First-principles data

According to rev-vdW-DF2, trigonal MoHfSeTe3 (#156) has an average volume per atom of 26.3 Å³ per atom.
At the DFT-PBE level, CsLiCrO4 (F-43m) (+1.5% biaxial strain in the (111) plane) shows a lowest zone-center optical phonon frequency (negative if imaginary) of -27.29 1/cm.
According to PET-OMAD-S (machine-learned potential), rhombohedral In2Sc2YN5 (#160) (remark: without LO-TO splitting) has a highest phonon wavenumber at q = 0 (without LO–TO splitting) of 617 1/cm.
At the DFT-PBE level, rhombohedral TiFe2BaO6 (#146) shows a maximum local spin moment of 3.685 μ_B and a directionally averaged hole effective mass (harmonic mean) of 1.931 m_e.
At the PBE+D2 level, monoclinic B3As2Sb (#8) (remark: doubtful: it includes the strain energy of another functional's geometry) shows an energy relative to the Imm2 ordering of 14.04 meV atom⁻¹.
According to DFT-PBE, rhombohedral MnScO3 (#167) has a density ρ of 4.587 g/cc, a ⟨dNN⟩ of 1.998 Å, a lattice constant a of 5.338 Å, a unit cell dimension c of 13.02 Å and an average nearest-neighbor distance at the 3-coordinate Sc site of 2.024 Å. As measured, MnScO3 (P63cm) has a density of 4350 kg/m³.
According to DFT-PBEsol, CsRbTeI6 (F-43m) (remark: doubtful) has a directionally averaged hole effective mass (harmonic mean) of 0.749 m_e.
At the DFT-PBE level, rhombohedral ordered NiGe0.25Si0.75 (#146) (-1.5% biaxial strain in the (0001) plane) (remark: doubtful) shows a mean density of states in a window of roughly ±0.2 eV centred on EF of 0.355 states/eV per atom.
According to DFT (LDA), monoclinic NiCoGeSi (#4) (-0.5% biaxial strain in the (010) plane) has a mean density of states in a window of roughly ±0.2 eV centred on EF of 0.477 states/eV per atom.
According to MACE-MPA-0 (machine-learned potential), trigonal PbAg2AsI (#156) (+1.5% biaxial strain in the (0001) plane, other dimensions held) has an energy difference ΔE with respect to the unstrained lattice of 2.856 meV atom⁻¹ and an average in-plane normal stress (+ tensile, − compressive) of 0.993 GPa.
According to PET-MAD-S 1.6 (machine-learned potential), tetragonal ZnSnSeTe (#123) has a G_Hill of 29.36 GPa, a polycrystalline Young's modulus (Hill) of 74.26 GPa, a second-order elastic constant C11 of 105.1 GPa, a second-order elastic constant C12 of 46.54 GPa, a second-order elastic constant C13 of 22.82 GPa and a second-order elastic constant C33 of 86.45 GPa.
According to PBE+U, trigonal Gd2O2Se (#164) (-0.75% uniaxial strain along [0001]) has a maximum local spin moment of 6.842 μ_B.
According to DFT-r2SCAN, rutile SnO2 (P42/mnm) (+2% biaxial strain in the (110) plane) has a lowest zone-center optical phonon frequency (negative if imaginary) of 138.3 1/cm.
At the DFT-PBEsol level, rhombohedral ordered NaCl0.8Br0.2 (#166) (-2.25% biaxial strain in the (0001) plane, other dimensions held) (remark: without LO-TO splitting) shows a highest phonon wavenumber at q = 0 (without LO–TO splitting) of 258 1/cm.
At the DFT-r2SCAN level, orthorhombic Cu2TiHfGe2 (#65) (remark: doubtful: it includes the strain energy of another functional's geometry) shows an enthalpy of formation of -0.50 eV/atom.
According to DFT (LDA), TiSe2 (P42/nmc) (at 2 GPa) (remark: doubtful) has a mean density of states in a window of roughly ±0.2 eV centred on EF of 0.286 states/eV per atom.